silicon monoselenide (SiSe) (Fm3̄m)
functional: DFT (LDA)
energy relative to the Cmc21 phase: 239.2 meV/atom

hydrogen bromide (HBr) (I4mm)
functional: r2SCAN+D3(BJ)
energy relative to the Cmc21 phase: 33.41 meV/atom